{"formula": "wurtzite ZnO with Sr on 25% of the cation sites", "case": "stress-free, one quasi-random Zn36Sr12O48 cell, single domain", "xc": "LDA", "remark": "not checked against measurements", "elastic stiffness constant C11 [GPa]": 141, "elastic stiffness constant C12 [GPa]": 91, "elastic stiffness constant C13 [GPa]": 88, "elastic stiffness constant C33 [GPa]": 150, "elastic stiffness constant C44 [GPa]": 26}
{"formula": "Ga and Lu co-doped wurtzite AlN (8.33% and 8.33% of cation sites, respectively)", "case": "0 GPa, Al40Ga4Lu4N48 quasirandom supercell, single configuration, one polar domain", "xc": "r2SCAN+rVV10", "remark": "not checked against measurements", "elastic stiffness constant C11 [GPa]": 363, "elastic stiffness constant C12 [GPa]": 140, "elastic stiffness constant C13 [GPa]": 115, "elastic stiffness constant C33 [GPa]": 339, "elastic stiffness constant C44 [GPa]": 107}
{"formula": "wurtzite AlN with Zn on 16.7% of the cation sites and Si on 16.7% of the cation sites", "case": "(0001) film at -2% biaxial strain, one quasi-random Al32Zn8Si8N48 cell, single domain", "xc": "r2SCAN+rVV10", "remark": "not checked against measurements", "elastic stiffness constant C11 [GPa]": 424, "elastic stiffness constant C12 [GPa]": 168, "elastic stiffness constant C13 [GPa]": 112, "elastic stiffness constant C33 [GPa]": 441, "elastic stiffness constant C44 [GPa]": 104}
{"formula": "polar orthorhombic (Pca21) HfO2 with Mg on 3.12% of the cation sites and compensating vacancies on 1.56% of the O sites", "case": "(111)-oriented film, ε = 0% (biaxial), one Hf31MgO63 special quasirandom structure, monodomain, x1 along the long cell axis, x3 along P referenced to fluorite", "xc": "LDA", "remark": "not checked against measurements", "elastic stiffness constant C11 [GPa]": 408, "elastic stiffness constant C22 [GPa]": 404, "elastic stiffness constant C33 [GPa]": 399, "elastic stiffness constant C23 [GPa]": 137, "elastic stiffness constant C13 [GPa]": 130, "elastic stiffness constant C12 [GPa]": 162}